Within r2SCAN meta-GGA, the (11-20) facet of WVZrC₂ (space group R3m) (6.2-Å-thick slab) is found to have a D(E) averaged from about 0.2 eV below to about 0.2 eV above EF of 0.698 states/eV per atom.
Within DFT-LDA, the (111) facet of bcc tantalum (9.6-Å-thick slab) is found to have a D(E) averaged from about 0.2 eV below to about 0.2 eV above EF of 1.166 states/eV per atom.
The (100) facet of WNbSi₄ (space group C2/m) (8.0-Å-thick slab) was studied in DFT (PBE), where its D(E) averaged from about 0.2 eV below to about 0.2 eV above EF equals 0.582 states/eV per atom.
Within r2SCAN meta-GGA, the (10-10) facet of Ni₂Pd (space group P-3m1) (6.9-Å-thick slab) is found to have a D(E) averaged from about 0.2 eV below to about 0.2 eV above EF of 1.054 states/eV per atom, a DOS spin polarization near EF of -69.85 % and a highest spin moment of any atom of 0.939 μB.
Within DFT (PBEsol), TiTaC₂ (space group P4/mmm) is found to have a D(E) averaged from about 0.2 eV below to about 0.2 eV above EF of 0.294 states/eV per atom and an avg. Fermi velocity vF of 6.998 10⁵ m/s.
rock-salt tantalum carbide (space group Fm-3m) was studied in r2SCAN meta-GGA, where its D(E) averaged from about 0.2 eV below to about 0.2 eV above EF equals 0.298 states/eV per atom and its avg. Fermi velocity vF equals 10.12 10⁵ m/s.
A 2D form of NbAlTe₄ (space group P2/m) (2L) was studied in DFT-LDA (remark: doubtful), where its D(E) averaged from about 0.2 eV below to about 0.2 eV above EF equals 0.356 states/eV per atom.
Within WC, InAlAsSb (space group R3m) is found to have a D(E) averaged from about 0.2 eV below to about 0.2 eV above EF of 0.470 states/eV per atom.
Within DFT (PBEsol), 4H-gold (space group P6₃/mmc) is found to have a D(E) averaged from about 0.2 eV below to about 0.2 eV above EF of 0.294 states/eV per atom and an avg. Fermi velocity vF of 12.92 10⁵ m/s.
InMg₄Sb (space group R-3m) was studied in DFT (PBEsol) (remark: doubtful), where its D(E) averaged from about 0.2 eV below to about 0.2 eV above EF equals 0.236 states/eV per atom.
Within DFT (PBEsol), PtCoSi₂ (space group P2₁) is found to have a D(E) averaged from about 0.2 eV below to about 0.2 eV above EF of 0.403 states/eV per atom.
Al₂NiRu (space group P4/mmm) was studied in vdW-DF-cx, where its D(E) averaged from about 0.2 eV below to about 0.2 eV above EF equals 0.350 states/eV per atom and its avg. Fermi velocity vF equals 5.293 10⁵ m/s.
Within vdW-DF-cx, CoCu (space group P-6m2) is found to have a D(E) averaged from about 0.2 eV below to about 0.2 eV above EF of 1.098 states/eV per atom, an avg. Fermi velocity vF of 2.973 10⁵ m/s, a DOS spin polarization near EF of -68.32 % and a highest spin moment of any atom of 1.616 μB.
A thin film exposing the (100) face of tellurium (Te) (film thickness ~11 Å) was studied in r2SCAN+D3(BJ)+SOC (remark: doubtful), where its D(E) averaged from about 0.2 eV below to about 0.2 eV above EF equals 0.500 states/eV per atom.
Within WC, a (0001) film of VSi2 (about 10 Å thick) is found to have a D(E) averaged from about 0.2 eV below to about 0.2 eV above EF of 0.691 states/eV per atom, a DOS spin polarization near EF of -7.83 % and a highest spin moment of any atom of 0.845 μB.
Within PW91, the (101) facet of NiCoSi₄ (space group P4/mmm) (6.2-Å-thick slab) (remark: doubtful) is found to have a D(E) averaged from about 0.2 eV below to about 0.2 eV above EF of 0.239 states/eV per atom.
Within DFT (PBEsol), the (100) facet of WHfTe₈ (space group P422) (19.8-Å-thick slab) is found to have a D(E) averaged from about 0.2 eV below to about 0.2 eV above EF of 0.530 states/eV per atom.
The (0001) facet of nickel disilicide (NiSi₂) (space group P-3m1) (21.2-Å-thick slab) was studied in revPBE, where its D(E) averaged from about 0.2 eV below to about 0.2 eV above EF equals 0.433 states/eV per atom.
BaCuCoAs2 (space group I-4m2) was studied in DFT (PBE), where its D(E) averaged from about 0.2 eV below to about 0.2 eV above EF equals 0.826 states/eV per atom, its DOS spin polarization near EF equals -23.28 % and its highest spin moment of any atom equals 0.703 μB.
The (100) facet of NbHf₃N₄ (space group C2/m) (10.4-Å-thick slab) was studied in r2SCAN meta-GGA, where its D(E) averaged from about 0.2 eV below to about 0.2 eV above EF equals 0.480 states/eV per atom.
The (11-20) facet of FeNi (space group R-3m) (7.4-Å-thick slab) was studied in DFT (PBE), where its D(E) averaged from about 0.2 eV below to about 0.2 eV above EF equals 1.048 states/eV per atom, its DOS spin polarization near EF equals -62.17 % and its highest spin moment of any atom equals 3.047 μB.
The (110) facet of ferrite (iron) (22.0-Å-thick slab) was studied in optB88-vdW, where its D(E) averaged from about 0.2 eV below to about 0.2 eV above EF equals 1.029 states/eV per atom, its DOS spin polarization near EF equals 25.51 % and its highest spin moment of any atom equals 2.618 μB.
The (110) facet of ZnIrHfCa (space group F-43m) (7.0-Å-thick slab) was studied in DFT (PBEsol), where its D(E) averaged from about 0.2 eV below to about 0.2 eV above EF equals 0.650 states/eV per atom.
1T-platinum diselenide was studied in DFT (PBE), where its D(E) averaged from about 0.2 eV below to about 0.2 eV above EF equals 0.251 states/eV per atom.